(100)-oriented In$_5$PAs$_2$Sb$_2$ surface (#119), 4.4 Å thick film / DFT (r2SCAN) / surface energy σ: 0.43 J m-2
(10-10)-oriented Ca$_2$Pd$_3$Sb surface (#194), 9.7 Å thick film / DFT (r2SCAN) / surface energy σ: 1.04 J m-2
(001)-oriented SrMg$_3$Cu surface (#11), 13.7 Å thick film / DFT (r2SCAN) / surface energy σ: 0.73 J m-2
(110)-oriented cubic cesium silver iron chloride surface, 7.1 Å thick film / hybrid DFT (HSE06) (remark: not the ground state) / surface energy σ: 0.16 J m-2